| formula | space group | functional | result |
|---|---|---|---|
| orthorhombic ordered GaP0.4As0.6 | Imm2 | DFT-r2SCAN | cell parameter a 3.945 Å; unit-cell parameter b 19.73 Å; c 5.574 Å; theoretical density 4.863 g cm⁻³; ⟨dNN⟩ 2.394 Å |
| rhombohedral ordered AlAs0.5Sb0.5 | R3m | DFT-PBEsol | cell parameter a 4.188 Å; c 20.57 Å; theoretical density 3.995 g cm⁻³; ⟨dNN⟩ 2.518 Å; distance from aluminum to the closest atom in its first coordination shell 2.466 Å; maximum first-shell Al–neighbour separation r_max 2.662 Å |